| Crystal | Symmetry | Functional | Formation enthalpy [eV/atom] |
|---|---|---|---|
| CsAsBr6 | R-3, No. 148 | DFT (r2SCAN) | -0.7 |
| CrMn3S4 | C2/c, No. 15 | DFT (r2SCAN) | -1.0 |